Computed values

| crystal | space group | system | functional | result | experiment |
|---|---|---|---|---|---|
| Rb3TbF6 | I4/mmm | - | r2SCAN | density 3.70 g/cm³; energy above competing phases 124 meV/atom | - |
| Pb3Ge10Te10S3 | R3, #146 | - | r²SCAN+rVV10 | net moment 0.00 μB per atom | - |
| Cu2InGaO4 | P-3m1, #164 | - | DD-r²SCANH with spin-orbit coupling | excess of the least direct gap over the band gap by DD-r2SCANH 1.10 eV | - |
| K2Se3 | Immm, #71 | - | r²SCAN+rVV10 | density 3.73 g/cm³; energy above competing phases 46 meV/atom; cohesive energy 2.90 eV/atom | K2Se3 (Cmc21): density 3.31 g/cm³ (directly measured, not X-ray density) |
| ε1-Cu3Ge | Pmmn | (001) surface | r2SCAN | surface energy 1.04 J/m² | - |
| Hg2As3P | P21 | - | strained cells' stresses (r²SCAN) | longitudinal modulus, as AMSET was given it 78 GPa | - |
| BaSrLa2Sc2HfRu2As2O8 | I4mm, #107 | - | r2SCAN | density 7.07 g/cm³; energy above competing phases 43 meV/atom; cohesive energy 6.43 eV/atom; states at Fermi level 0.23 per eV per atom | - |
| ZnSn2Cl6 | C2/c, #15 | - | r2SCAN | net moment 0.00 μB per atom | - |
| Pt2GaAsS2 | P2_1, #4 | - | HSE06 | volume 17.0 Å³ per atom | - |
| K5(O2)Br3 | P4/mbm | - | HSE06 | calculated least direct gap 3.28 eV | - |
| VMn2Co3Ge3 | Amm2, #38 | - | r2SCAN | volume 13.1 Å³ per atom | - |
| Ca2GaAlO5 | Ima2, #46 | - | r2SCAN | energy of formation -2.98 eV per atom | - |
| V3Ru5CuGe | R-3m, #166 | - | r²SCAN, harmonic | root-mean-square displacement of Ge along one axis at 298 K by r2SCAN 0.062 Å | - |
| LiZnBeAlS4 | I-4, #82 | temperature: 300 | Boltzmann equation in PET-MAD, on a structure that the potential relaxed and DFT didn't | mean lattice thermal conductivity at 300 K by the Boltzmann equation in a learned potential 17.58 W/(m K); lattice thermal conductivity in its best direction at 300 K by the Boltzmann equation in a learned potential 18.25 W/(m K); lattice thermal conductivity in its worst direction at 300 K by the Boltzmann equation in a learned potential 16.25 W/(m K); ratio of the best direction's lattice thermal conductivity to the worst's at 300 K by the Boltzmann equation in a learned potential 1.12; mean lattice thermal conductivity with one isotope of each element at 300 K by the Boltzmann equation in a learned potential 18.43 W/(m K); mean width of the phonons, as a share of their frequency, at 300 K by the Boltzmann equation in a learned potential 0.76 % | - |
| LiMg | Fd-3m, #227 | - | r2SCAN | net moment 0.00 μB per atom | - |
| ZrRuRhAl | F-43m | - | r2SCAN | net moment 0.00 μB per atom | - |
| Sc3ZrN3 | Cm | spin-orbit: if heavy | linear response in r²SCAN | electron-phonon coupling λ 0.32 | - |
| pyrite PtP2 | - | spin-unpolarized | r2SCAN | density 9.10 g/cm³; cohesive energy 4.94 eV/atom | PtP2 (Pa-3): density 9.01 g/cm³ |
| TaSe2 | R-3m, #166 | - | optB86b-vdW | energy of formation -0.79 eV per atom | - |
| MgAs4 | P41212 | (103) surface | r2SCAN | ionization potential 5.07 eV | - |
| (0001)-oriented Ni2Cr2Ge2O9 surface | P-3c1, #165 | - | r²SCAN+U | ionization potential 5.92 eV | - |
| Tl3InTe4 | I-42m, #121 | temperature: 600, bands: hse06, doping: 20 | Boltzmann transport in two models of scattering (r²SCAN's bands fitted to HSE06's, with spin-orbit coupling) | two-signed Seebeck coefficient at 600 K -60 μV/K | - |
| Li2CdCl4 | P4_122, #91 | - | HSE06 | calculated least direct gap 5.51 eV | - |
| BeGeP2 | I-42d, #122 | - | an optimally tuned hybrid with spin-orbit coupling | calculated band gap 1.63 eV | - |